Computed values

compound	symmetry	case	theory	remark	result
Ti-Nb-Al compound TiNb14Al	P4/mmm	neutral Ti-on-Nb antisite (TiNb) (site 2 of 5), 32 atoms/cell	PBEsol+DMFT	-	largest local d moment surviving at long times in the paramagnet 0.276 Bohr magnetons; maximum short-time (τ = 0) d-shell moment 1.758 Bohr magnetons
CuSiO3	Pmma	substitutional Ca on the Cu site (CaCu), substitution level 1/8	PBEsol+DMFT	not the ground state	largest local d moment surviving at long times in the paramagnet 0.866 Bohr magnetons; maximum short-time (τ = 0) d-shell moment 0.940 Bohr magnetons
antiperovskite Co3SnC	Pm-3m	B substituting for C, 1 in 7	PBEsol+DMFT	-	largest local d moment surviving at long times in the paramagnet 0.279 Bohr magnetons; maximum short-time (τ = 0) d-shell moment 1.420 Bohr magnetons
Fe-Pd compound FePd3	P63/mmc	substitutional Mo on the Fe site (MoFe), substitution level 1/6	PBEsol+DMFT	-	largest local d moment surviving at long times in the paramagnet 2.988 Bohr magnetons; maximum short-time (τ = 0) d-shell moment 3.092 Bohr magnetons
Nb-Co compound NbCo5	Cmmm	(100) slab, 3.6 Å thick	PBEsol+DMFT	-	largest local d moment surviving at long times in the paramagnet 1.187 Bohr magnetons; maximum short-time (τ = 0) d-shell moment 1.815 Bohr magnetons; quasiparticle mass enhancement 1/Z 3.422
TiNiAg	I4mm	-	PBEsol+DMFT	-	largest local d moment surviving at long times in the paramagnet 0.107 Bohr magnetons; maximum short-time (τ = 0) d-shell moment 1.639 Bohr magnetons
Mg3MnN3	Cmcm	neutral Mg vacancy (5-fold site), 28-atom cell	PBEsol+DMFT	-	largest local d moment surviving at long times in the paramagnet 2.477 Bohr magnetons; maximum short-time (τ = 0) d-shell moment 2.861 Bohr magnetons
NiSbTe	P213	(001) slab, 9.4 Å thick	PBEsol+DMFT	-	largest local d moment surviving at long times in the paramagnet 0.110 Bohr magnetons; maximum short-time (τ = 0) d-shell moment 0.999 Bohr magnetons; quasiparticle mass enhancement 1/Z 1.208